First-principles data

In2IrSm in Cmcm was studied in r2SCAN+rVV10, where its bulk modulus B0 equals 104 GPa.
In5PtY in P4/mmm was studied in r²SCAN, where its bulk modulus B0 equals 76 GPa.
CrPd6Te2 in I4mm was studied in r²SCAN, where its bulk modulus B0 equals 108 GPa.
Within r²SCAN, Rh4Ti in I4/m is found to have a bulk modulus B0 of 253 GPa.
Within r2SCAN+rVV10, olivine-type Ca2GeO4 is found to have a bulk modulus B0 of 96 GPa.
K2O8Se2Sn in R-3m was studied in r²SCAN, where its bulk modulus B0 equals 46 GPa.
gupeiite (Fe3Si) was studied in r²SCAN, where its bulk modulus B0 equals 176 GPa.
Within r²SCAN, BNb2 in I4/mcm is found to have a bulk modulus B0 of 228 GPa.
Within r²SCAN, AlIn7S48Sc24 in R3 is found to have a bulk modulus B0 of 87 GPa.
Within r²SCAN, InSe2TlY4 in P-6m2 is found to have a bulk modulus B0 of 67 GPa.
ErNiSi3 in Cmmm was studied in r²SCAN, where its bulk modulus B0 equals 133 GPa.
Bi3CeSe6 in P2_1/m was studied in r2SCAN+rVV10, where its bulk modulus B0 equals 40 GPa.